Computed values

Task: estimate the DFT (LDA) result for Co$_4$Si (I4/m) (uud state) (remark: doubtful).
Answer: E − E(parallel-spin start) 19.60 meV per Co atom

Q: What does DFT-PBEsol give for Cu$_3$CoMg$_2$O$_6$ (Pm) (uud state) (remark: doubtful)?
A: The E − E(parallel-spin start) is 20.05 meV per Co atom.